Computed values

At the AMSET without the carriers' screening of phonons (r2SCAN's bands fitted to HSE06's, with spin-orbit coupling) level, imiterite (Ag2HgS2) (P21/c) shows a share of polar phonons in the pure crystal's scattering of electrons at 600 K of 97 %, a ratio of the best axis's peak power factor with electrons at 600 K by AMSET to the worst axis's at that doping of 1.8, a peak power factor with electrons at 600 K by AMSET along the best axis of 5.7 μW/(cm K²), a conductivity with 10¹⁹ electrons per cm³ at 600 K by AMSET of 95 S/cm and a mobility with 10¹⁹ electrons per cm³ at 600 K by AMSET of 59 cm²/(V s).
According to AMSET without the carriers' screening of phonons (r2SCAN's bands fitted to HSE06's, with spin-orbit coupling), Pb2Sb2Te4S (P-3m1, trigonal) has a share of polar phonons in the pure crystal's scattering of electrons at 600 K of 91 %, a ratio of the best axis's peak power factor with electrons at 600 K by AMSET to the worst axis's at that doping of 1.1, a peak power factor with electrons at 600 K by AMSET along the best axis of 40.5 μW/(cm K²), a conductivity with 10¹⁹ electrons per cm³ at 600 K by AMSET of 183 S/cm and a mobility with 10¹⁹ electrons per cm³ at 600 K by AMSET of 111 cm²/(V s).
According to AMSET without the carriers' screening of phonons (r2SCAN's bands fitted to HSE06's, with spin-orbit coupling), HgCd2S3 (Cc) has a share of polar phonons in the pure crystal's scattering of electrons at 600 K of 95 %, a ratio of the best axis's peak power factor with electrons at 600 K by AMSET to the worst axis's at that doping of 1.0, a peak power factor with electrons at 600 K by AMSET along the best axis of 3.1 μW/(cm K²), a conductivity with 10¹⁹ electrons per cm³ at 600 K by AMSET of 117 S/cm and a mobility with 10¹⁹ electrons per cm³ at 600 K by AMSET of 73 cm²/(V s).
At the AMSET without the carriers' screening of phonons (r2SCAN's bands fitted to HSE06's, with spin-orbit coupling) level, InSe2 (C2/m, monoclinic) shows a share of polar phonons in the pure crystal's scattering of electrons at 600 K of 96 %, a ratio of the best axis's peak power factor with electrons at 600 K by AMSET to the worst axis's at that doping of 2.1, a peak power factor with electrons at 600 K by AMSET along the best axis of 9.3 μW/(cm K²), a conductivity with 10¹⁹ electrons per cm³ at 600 K by AMSET of 136 S/cm and a mobility with 10¹⁹ electrons per cm³ at 600 K by AMSET of 85 cm²/(V s).
At the AMSET without the carriers' screening of phonons (r2SCAN's bands fitted to HSE06's, with spin-orbit coupling) level, Ag2Ga2TeS3 (C2, monoclinic) shows a share of polar phonons in the pure crystal's scattering of electrons at 600 K of 91 %, a ratio of the best axis's peak power factor with electrons at 600 K by AMSET to the worst axis's at that doping of 1.1, a peak power factor with electrons at 600 K by AMSET along the best axis of 5.0 μW/(cm K²), a conductivity with 10¹⁹ electrons per cm³ at 600 K by AMSET of 144 S/cm and a mobility with 10¹⁹ electrons per cm³ at 600 K by AMSET of 90 cm²/(V s).
At the AMSET without the carriers' screening of phonons (r2SCAN's bands fitted to HSE06's, with spin-orbit coupling) level, BaSr2AlO4F (I4/mcm, tetragonal) shows a share of polar phonons in the pure crystal's scattering of electrons at 600 K of 99 %, a ratio of the best axis's peak power factor with electrons at 600 K by AMSET to the worst axis's at that doping of 1.6, a peak power factor with electrons at 600 K by AMSET along the best axis of 4.6 μW/(cm K²), a conductivity with 10¹⁹ electrons per cm³ at 600 K by AMSET of 9 S/cm and a mobility with 10¹⁹ electrons per cm³ at 600 K by AMSET of 5 cm²/(V s).
According to AMSET without the carriers' screening of phonons (r2SCAN's bands fitted to HSE06's, with spin-orbit coupling), BaMg2P2 (P-3m1, trigonal) has a share of polar phonons in the pure crystal's scattering of electrons at 600 K of 96 %, a ratio of the best axis's peak power factor with electrons at 600 K by AMSET to the worst axis's at that doping of 11.0, a peak power factor with electrons at 600 K by AMSET along the best axis of 23.0 μW/(cm K²), a conductivity with 10¹⁹ electrons per cm³ at 600 K by AMSET of 32 S/cm and a mobility with 10¹⁹ electrons per cm³ at 600 K by AMSET of 20 cm²/(V s).
According to AMSET without the carriers' screening of phonons (r2SCAN's bands fitted to HSE06's, with spin-orbit coupling), Ca4PBr5 (C2/m, monoclinic) has a share of polar phonons in the pure crystal's scattering of electrons at 600 K of 97 %, a ratio of the best axis's peak power factor with electrons at 600 K by AMSET to the worst axis's at that doping of 3.1, a peak power factor with electrons at 600 K by AMSET along the best axis of 6.6 μW/(cm K²), a conductivity with 10¹⁹ electrons per cm³ at 600 K by AMSET of 9 S/cm and a mobility with 10¹⁹ electrons per cm³ at 600 K by AMSET of 5 cm²/(V s).